Simulation summary

Sn5SSe8Te (P3m1) by r2SCAN+D3(BJ) → electronic DOS in a window of about ±0.4 eV centered on the Fermi energy 0.117 states/eV per atom
Cd4SeSPo2 (Ama2, No. 40) by DFT-LDA (remark: doubtful: it includes the strain energy of another functional's geometry) → E_form -0.3 eV per atom
H8Ni3P2O12 (P21/c, No. 14) by PBEsol+SOC → net magnetization 0.2 μB per atom
MnCo2Pt8 (C2/m) by GGA-PBEsol → density 18.52 g/cc, average nearest-neighbour interatomic distance 2.647 Å, unit-cell parameter a 13.82 Å, b-axis length 3.841 Å, c-axis length 6.080 Å, lattice angle β of the conventional cell 105.6 degrees